DFT results

Formula, Symmetry, Case, Functional, Quadrupole coupling eQVzz/h of ⁶⁹Ga [MHz], Net spin on the atom (in its Voronoi cell) [electrons]
wurtzite GaN, P63mc, "Mn on Ga's site next to Zn on Ga's site, charge -1, spin 2, about Cs symmetry, nucleus: Ga with 4 N at 1.91 to 1.96 Å, 3.17 Å from the atom with the most spin, mean of 2 alike", PBEsol on HSE06 geometries, -7.38, 0.018